Computed values

crystal; symmetry; system; theory; remark; highest-frequency Γ mode without LO–TO splitting [cm^-1]
Hf2SnS4Se2; P-3m1; -; r2SCAN+D3(BJ); without LO-TO splitting; 324
orthorhombic Al2 B2 In1 N5; Imm2, no. 44; [001] axis strained uniaxially by +3%; r2SCAN; without LO-TO splitting; 936
monoclinic Ag3 Cu1 In2; Pm, no. 6; shear strain of +2.25% between the [001] and [010] directions; PET-OMat-S (machine-learned potential); without LO-TO splitting; 162
monoclinic Cd1 Pb3 S1 Se2 Te1; Cm, no. 8; cell parameters taken from CdHg3Se2STe; PET-OMAD-S (machine-learned potential); without LO-TO splitting; 243